DFT results

Compound  Case  Functional  Remark  Result
the aqueous cleavage of the Si-N bond of Si(NHSiH3)(NH2)2-NHSiH3 (a cluster model of silicon nitride) by HF with H3PO4  3 further explicit waters, etchant at 1 mol/L, its parts already together, associative path  LC-ωPBE-D3(BJ)/SMD//B3LYP-D4  this method missed its lab check; probably overstates the barrier, as another protonated group would leave first; ωB97M-V's Si-N barriers are far below those from measured etch rates  ΔG‡ at 25 °C (maximum rise in G from the reactants or any prior minimum) 34.1 kJ mol⁻¹; lg(k/s⁻¹) per bond from Eyring theory at 25 °C and c(preassociated etchant) = 1 mol/L 6.8
the aqueous cleavage of the Si-N bond of Si(NH2)F2-NHSiH3 (a cluster model of silicon nitride) by HO2⁻ (keeping its O-O bond)  3 further explicit waters, etchant at 1 mol/L, an alternative to the lowest path found, associative path  ωB97M-V/C-PCM//B3LYP-D4  this method missed its lab check; ωB97M-V's Si-N barriers are far below those from measured etch rates  ΔG‡ at 25 °C (maximum rise in G from the reactants or any prior minimum) 54.5 kJ mol⁻¹